## ordered LaHf0.5Zr0.5Pt (Ibam)
PET-MAD-S 1.6 (machine-learned potential) results
average volume per atom: 25.5 Å3/atom